{"formula": "InGaZnO4 in a low-density amorphous state at 4.75 g/cm³", "case": "O atom (bonded to 3 In and 1 Zn; to 3 In without the defect; 2.59 Å from the defect) at an O vacancy holding one H (charge -1; as H on metal; the missing O was bonded to 2 In and 1 Ga; nearest metals Ga at 1.8 Å, In at 2.2 Å, Zn at 2.7 Å, Ga at 3.0 Å and In at 3.2 Å)", "xc": "r²SCAN", "remark": "such values missed their lab check; a learned potential made the glass; it may ionize in a larger cell; metals trap two of the electrons, and in HSE06 such forms are almost never as stable as charge +1", "¹⁷O quadrupolar coupling constant C_Q [MHz]": -4.37, "EFG tensor asymmetry": 0.22}